Simulation summary

At the r2SCAN on HSE06 geometries level, an O vacancy in rutile titanium dioxide (P42/mnm) (charge +1, spin 1/2, about Cs symmetry, nucleus: Ti with 6 O at 1.87 to 2.02 Å, 2.82 Å from the atom with the most spin) (remark: hardly checked against measurements for such a metal; the defect's images may have set the spin's place; much of the isotropic part may be the PAW potential's error; its structure isn't quite that of the measured centre; the orbital term is left out, and may be large; in a test radical the isotropic part was over 25% off the all-electron value) shows an isotropic HFCC of titanium-47 of 1.83 MHz.